Within r2SCAN+rVV10, BaAl4Se7 (space group Pc) is found to have an elastic tensor component C44 of 8.3 GPa, an elastic tensor component C55 of 22.5 GPa, an elastic tensor component C66 of 18.4 GPa, an elastic tensor component C15 of -0.2 GPa, an elastic tensor component C25 of 0.6 GPa and an elastic tensor component C35 of -0.6 GPa.